With DFT (r2SCAN), we obtain for Li₂Mg(CO₃)₂ in R-3 a ρ of 2.63 g/cm3, an energy relative to competing phases of 18 meV atom⁻¹ and an E_coh of 5.47 eV/atom. Calculations on molybdenum(V) oxide in P-1 with r2SCAN+U yield a ρ of 4.18 g/cm3. Calculations on ScZr₂Nb₂Sn₂Si in Ima2 with DFT (r2SCAN) yield a ρ of 7.09 g/cm3, an E_coh of 5.52 eV/atom and a Fermi-level density of states of 0.721 per eV per atom. With r2SCAN+rVV10, we obtain for Cs8AuTl6In5 in R-3 a ρ of 5.90 g/cm3, an energy relative to competing phases of 19 meV atom⁻¹ and an E_coh of 2.14 eV/atom. With r2SCAN+rVV10, we obtain for ScAl₄Bi₄ in P2/m (treated as non-magnetic) a ρ of 7.00 g/cm3, an E_coh of 3.43 eV/atom and a Fermi-level density of states of 0.238 per eV per atom. Calculations on FePb₂Sb in C2/m with r2SCAN+rVV10 yield a ρ of 9.05 g/cm3, an energy relative to competing phases of 67 meV atom⁻¹, an E_coh of 3.44 eV/atom and a Fermi-level density of states of 0.39 per eV per atom. Calculations on Hf₃O₅ in P2₁/m with DFT (r2SCAN) yield a ρ of 10.43 g/cm3, an energy relative to competing phases of 64 meV atom⁻¹, an E_coh of 7.67 eV/atom and a Fermi-level density of states of 0.10 per eV per atom. Calculations on MnCrOF₂ in P-1 with r2SCAN+U yield a ρ of 4.21 g/cm3 and an energy relative to competing phases of 129 meV atom⁻¹. With DFT (r2SCAN), we obtain for BeB₁₀C₄ in C2 a ρ of 2.59 g/cm3, an energy relative to competing phases of 140 meV atom⁻¹ and an E_coh of 6.42 eV/atom. With r2SCAN+rVV10, we obtain for PtHf2S5 in P-3m1 a ρ of 6.94 g/cm3, an energy relative to competing phases of 59 meV atom⁻¹, an E_coh of 5.78 eV/atom and a Fermi-level density of states of 0.12 per eV per atom. Calculations on half-Heusler yttrium platinum bismuth with r2SCAN+D4 yield a ρ of 10.97 g/cm3, an energy relative to competing phases of -168 meV atom⁻¹ and a Fermi-level density of states of 0.01 per eV per atom. Calculations on PdSi₆ in Pmm2 with DFT (r2SCAN) yield a ρ of 3.38 g/cm3, an energy relative to competing phases of 37 meV atom⁻¹, an E_coh of 4.70 eV/atom and a Fermi-level density of states of 0.09 per eV per atom. Calculations on Ru3Pd in P63/mmc with DFT (r2SCAN) yield a ρ of 12.33 g/cm3, an energy relative to competing phases of 213 meV atom⁻¹, an E_coh of 5.53 eV/atom and a Fermi-level density of states of 1.05 per eV per atom. Calculations on Cu₄VO₄ in Cmcm with r2SCAN+U yield a ρ of 5.83 g/cm3 and an energy relative to competing phases of 54 meV atom⁻¹. With DFT (r2SCAN), we obtain for ordered MnSe₀.₅S₀.₅ in P-6m2 a ρ of 4.99 g/cm3, an energy relative to competing phases of 35 meV atom⁻¹ and an E_coh of 3.98 eV/atom. With DFT-PBEsol, we obtain for hexagonal Mn5Ge3 in P63/mcm a ρ of 7.88 g/cm3, an energy relative to competing phases of 67 meV atom⁻¹ and a Fermi-level density of states of 0.70 per eV per atom. Calculations on AgScTe3 in Pnma (no spin) with r2SCAN+rVV10 yield a ρ of 6.03 g/cm3, an E_coh of 3.66 eV/atom and a Fermi-level density of states of 0.055 per eV per atom. Calculations on MgBeO₂ in Pmn2₁ with DFT (r2SCAN) yield a ρ of 3.34 g/cm3, an energy relative to competing phases of 40 meV atom⁻¹ and an E_coh of 5.73 eV/atom. With r2SCAN+U, we obtain for AgMg₃Fe₂O₄(BO₃)₂ in Pbam a ρ of 4.40 g/cm3 and an energy relative to competing phases of 43 meV atom⁻¹. With r2SCAN+U, we obtain for FeZrO₄ in I4₁/a a ρ of 5.43 g/cm3 and an energy relative to competing phases of 162 meV atom⁻¹. Calculations on Ni₃TiTe₅ in Pm with r2SCAN+rVV10 yield a ρ of 7.11 g/cm3, an energy relative to competing phases of 28 meV atom⁻¹, an E_coh of 3.97 eV/atom and a Fermi-level density of states of 0.42 per eV per atom. With DFT (r2SCAN), we obtain for Nb₂MnCoSi₂ in P-62m a ρ of 7.05 g/cm3, an E_coh of 5.62 eV/atom and a Fermi-level density of states of 0.434 per eV per atom. Calculations on Sr₂YPSe₆ in P-1 with DFT (r2SCAN) yield a ρ of 4.23 g/cm3, an energy relative to competing phases of 191 meV atom⁻¹ and an E_coh of 4.04 eV/atom. Calculations on MnFe₆In₃GaTiO₁₈ in P3 with r2SCAN+U yield a ρ of 5.82 g/cm3 and an energy relative to competing phases of 47 meV atom⁻¹. Calculations on scandium monosulphide in P6₃/mmc with r2SCAN+rVV10 yield a ρ of 3.58 g/cm3, an E_coh of 5.75 eV/atom and a Fermi-level density of states of 0.538 per eV per atom. Experimentally, ScS (Fm-3m) has a density of 3.59 g/cm³ (pycnometry). With DFT (r2SCAN), we obtain for manganese ditelluride in P-3m1 a ρ of 6.29 g/cm3, an E_coh of 2.99 eV/atom and a Fermi-level density of states of 0.407 per eV per atom. In experiments on MnTe2 (Pa-3), the density is 6.15 g/cm³ (from lattice constant). Calculations on YVCo₃ in P-3m1 with DFT (r2SCAN) yield a ρ of 6.73 g/cm3, an energy relative to competing phases of 103 meV atom⁻¹, an E_coh of 4.64 eV/atom and a Fermi-level density of states of 0.52 per eV per atom. Calculations on MnCu₄C₂S₂ in P1 with r2SCAN+rVV10 yield a ρ of 5.13 g/cm3, an energy relative to competing phases of 73 meV atom⁻¹ and a Fermi-level density of states of 0.08 per eV per atom. With r2SCAN+rVV10, we obtain for RuNbO₅ in P-1 a ρ of 5.73 g/cm3, an energy relative to competing phases of 49 meV atom⁻¹ and an E_coh of 5.91 eV/atom. Calculations on Sr7Tc8O24 in Pm-3m with DFT (r2SCAN) yield a ρ of 6.07 g/cm3, an energy relative to competing phases of 17 meV atom⁻¹, an E_coh of 5.68 eV/atom and a Fermi-level density of states of 0.41 per eV per atom. With DFT-PBEsol, we obtain for SrCaFe₂As₃P in Pm a ρ of 5.45 g/cm3, an energy relative to competing phases of 65 meV atom⁻¹ and a Fermi-level density of states of 0.44 per eV per atom. With r2SCAN+rVV10, we obtain for BaCuCdAlSe₄ in I-4 a ρ of 5.38 g/cm3, an energy relative to competing phases of 59 meV atom⁻¹ and an E_coh of 3.90 eV/atom.